Cd2Ga3AlIn2 [C2/m] by hybrid DFT (HSE06) => lowest optical phonon at the zone centre (negative if imaginary) 12.45 cm⁻¹
monoclinic C₁₄H₈Te₂ [P2₁/c, monoclinic] by HLE17 => hole mass (harmonic mean over directions) 2.440 m_e
monoclinic Pb₂HgSTeSe [Cm, monoclinic] by hybrid DFT (HSE06) (remark: doubtful: it includes the strain energy of another functional's geometry) => formation energy -0.3 eV/atom
TaNi2B4 [Immm], at 3 GPa by DFT-LDA => density of states within about 0.2 eV of the Fermi level 0.387 states/eV per atom
cubic niobium cobalt germanide (NbCo₂Ge) [Fm-3m, cubic] by MACE-MPA-0 (machine-learned potential) => volume 13 Å³/atom
Ba2CaRuSe6 [I4/m], +2.4% biaxial strain in the (001) plane by hybrid DFT (HSE06) => net magnetic moment 0.0 μB/atom
tetragonal indium bismuth selenide (InBiSe₂) [P4/mmm, tetragonal] by optPBE-vdW => computed band gap 0.0 eV
rhombohedral lanthanum thallium sulfide (LaTlS₂) [R-3m, rhombohedral] by optB88-vdW => bulk modulus 44 GPa
tetragonal hafnium zirconium platinum arsenide (HfZr₂Pt₄As₄) [I-42m, tetragonal] by HLE17 => mean electron effective mass 0.15 m_e
monoclinic Ag₂HgGeSSe₃ [Cm, monoclinic] by hybrid DFT (HSE06) => lattice constant a 8.206 Å, lattice constant b 8.308 Å, lattice constant c 7.296 Å, density 6.091 g/cm³, mean distance to the nearest neighbour 2.416 Å, β of the conventional cell 123.8 °
SrBiFeNbO6 [R3], -0.75% biaxial strain in the (0001) plane by rSCAN => computed band gap 0.5 eV
orthorhombic InAl₄PAs₄ [Imm2, orthorhombic] by GFN1-xTB (tight binding) => volume 23 Å³/atom